## w-AlN, nearest-neighbor Ca_Al–Zn_Al pair, charge +1, spin 3/2, about Cs symmetry, nucleus: Al with 4 N at 1.86 to 1.89 Å, 3.97 Å from the atom with the most spin, mean of 2 alike
PBEsol on HSE06 geometries results
remark: a state with opposed spins is lower; the ground state is unsure; the isotropic part lacks core polarization
isotropic ²⁷Al hyperfine coupling a: -7.04 MHz
axial ²⁷Al hyperfine coupling b (A∥ = a + 2b): 0.39 MHz